[r2SCAN on r2SCAN+rVV10 geometries] hydroxylated m-HfO2(001) at a bridging OH coverage of 7.6 nm⁻², surface O atom (bonded to Mo of the adsorbate; 4.3 Å above the adsorbate-free surface's top heavy atom) beside reacted MoF6 (split into F5MoO (with O from the slab, on Hf) and F (on Hf)), areal coverage of 0.95 per square nanometer (remark: other products may be lower; less sure, as electrons probably drifted into a level that the hole pulls down): net Bader charge of the core-ionized oxygen atom, core-hole charge included = -0.43 e
[r2SCAN on r2SCAN+rVV10 geometries] hydroxylated α-cristobalite SiO2(101) (single silanols, 4.9 OH/nm²), surface O atom (bonded to Si, and to Sb of the adsorbate; 0.4 Å below the adsorbate-free surface's top heavy atom) beside the adsorbed product of the step O-Sb(OEt)2* + Se(SiMe3)2 → O-Sb(OEt)(Se(SiMe3))* + SiMe3(OEt) (earlier: Sb(OEt)3 binds at O-H and loses OEt as EtOH), areal coverage of 0.61 per square nanometer (remark: the product may have lower forms; less sure, as electrons probably drifted into a level that the hole pulls down): net Bader charge of the core-ionized oxygen atom, core-hole charge included = -0.86 e